DFT results

Formula  System  Theory  Bond length H-Sn (at the defect, 64-site cell, one k-point) [Å]
ZB gallium arsenide  tin dopant on a gallium site complexed with interstitial hydrogen (Sn(Ga)–H(i)), 0 charge state, C_3v configuration  RPBE at r²SCAN's lattice  1.837